Simulation summary

Calculations on Ag5SeF2 (Cm) with r²SCAN (remark: metallic, and in good metals electrons carry most of the heat) yield a bulk over shear modulus of 6.22, a longitudinal sound speed of 3.16 km/s, a transverse sound speed of 1.15 km/s, a mean sound speed of 1.31 km/s, a Debye temperature of 151 K and a minimum lattice thermal conductivity of 0.46 W/(m K).
Calculations on Y3Au4Ga7 (C2/m) with r²SCAN (remark: metallic, and in good metals electrons carry most of the heat) yield a bulk over shear modulus of 2.11, a longitudinal sound speed of 4.11 km/s, a transverse sound speed of 2.22 km/s, a mean sound speed of 2.47 km/s, a Debye temperature of 276 K and a minimum lattice thermal conductivity of 0.67 W/(m K).
Calculations on BaSrCu2O4 (P4/mmm) with r²SCAN yield a bulk over shear modulus of 1.73, a longitudinal sound speed of 5.85 km/s, a transverse sound speed of 3.34 km/s, a mean sound speed of 3.72 km/s, a Debye temperature of 458 K and a minimum lattice thermal conductivity of 1.2 W/(m K).
Calculations on Ba4BiPO (I4mm) with r2SCAN+rVV10 yield a bulk over shear modulus of 1.99, a longitudinal sound speed of 3.40 km/s, a transverse sound speed of 1.87 km/s, a mean sound speed of 2.08 km/s, a Debye temperature of 190 K and a minimum lattice thermal conductivity of 0.37 W/(m K).